DFT results

| Crystal | Symmetry | Case | Theory | Remark | Result |
|---|---|---|---|---|---|
| Pd<sub>32</sub>C | Pm-3m | no spin | r2SCAN meta-GGA | - | volume per atom 15 Å³/atom |
| Mo9NiSi6 | I-42m | (310) surface, no spin | r2SCAN meta-GGA | - | surface formation energy 2.6 J/m² |
| Li<sub>2</sub>TaO<sub>3</sub> | Immm | - | r2SCAN meta-GGA | - | elongation of the equilibrium crystal shape 1.31; Wulff shape flatness 1.035; largest {hkl} Wulff area fraction 32 %; surface energy weighted by Wulff facet area fractions 1.09 J/m²; E<sub>form</sub> (5 nm NP) -2.486 eV/atom; sphericity of the Wulff shape 0.89 |
| Zn<sub>8</sub>Ga<sub>15</sub>RuO<sub>32</sub> | R-3m | - | r²SCANh | the magnetic order is undecided | magnetic moment 0.0 Bohr magnetons per atom |
| Ca<sub>2</sub>Cu<sub>17</sub> | R-3m | - | r2SCAN meta-GGA | - | shear modulus 50 GPa; elastic modulus 130 GPa |
| ScInTe3 | Cmc21 | - | r2SCAN meta-GGA | - | shear modulus 11 GPa; elastic modulus 28 GPa |
| TiNi7 | P-6m2 | - | r2SCAN meta-GGA | - | K<sub>0</sub> 210 GPa |
| (1 1 2) Zr<sub>4</sub>CoCu surface | I422 | - | r2SCAN meta-GGA | - | surface formation energy 1.9 J/m² |